## Ti at the Σ13 (510) symmetric tilt boundary with a [001] tilt axis in bcc molybdenum, number of solute atoms per unit GB area = 1.32 nm⁻²
DFT-r2SCAN results
remark: this method missed its lab check
segregation energy at the most stable site, relative to the most stable site in bulk Mo (negative = bound): -0.11 eV